Computed values

## amorphous mixed oxide of indium, gallium and zinc in the atomic proportions 2:1:2, O atom (neighbours Zn at 2.00 Å (which has 4 O), In at 2.13 Å (6 O), In at 2.13 Å (6 O), In at 2.61 Å (6 O)), defect-free quenched configuration #3, spectral broadening 1 eV, measured ZnO peak used as the energy calibration standard
r²SCAN with a full core hole results
remark: not checked against measurements; a learned potential made the glass
peak cross-section of the O K-edge absorption (1st of 3 peaks): 1.16 Mb
peak cross-section of the O K-edge absorption (2nd of 3 peaks): 0.80 Mb
peak cross-section of the O K-edge absorption (3rd of 3 peaks): 0.71 Mb

## bare Ru(0001), bis(ethylcyclopentadienyl)ruthenium adsorbed on a full inhibitor layer of trichloro(propyl)silane (bound by Si(nPr)Cl3 → SiC3H7Cl* + 2 Cl*; 1.3 per nm²), 1.57 nm² cell
optB88-vdW//r²SCAN+rVV10 results
remark: not checked against measurements
molecular adsorption energy (negative if bound): -1.48 eV